Calculated properties

orthorhombic rubidium monouranate (Cmmm); r2SCAN meta-GGA; ΔH_f: -2.8 eV/atom; vs experiment: Rb2UO4 (I4/mmm): formation enthalpy = -1922.7 kJ/mol (298.15 K, solution calorimetry)
NaCaLuF6 (P3); r²SCAN+rVV10 (remark: doubtful: it includes the strain energy of another functional's geometry); ΔH_f: -4.1 eV/atom
Ba3NbFe2S9 (P-3m1); DFT (PBEsol); ΔH_f: -1.2 eV/atom
Nb4IrRhAl6 (P-3m1); DFT (PBEsol); ΔH_f: -0.6 eV/atom
tetragonal MgZr₄Co₅ (P4/mmm); DFT (PBEsol); ΔH_f: -0.2 eV/atom
trigonal BaSrZn₂Sn₂ (P3̄m1); PET-OMat-S (machine-learned potential); ΔH_f: -0.5 eV/atom
rhombohedral Ta₂Nb₂VC₅ (R3m); MACE-MPA-0 (machine-learned potential); ΔH_f: -0.5 eV/atom
tetragonal NaGaS₂ (I4̄2d); HSE06 hybrid DFT; ΔH_f: -1.1 eV/atom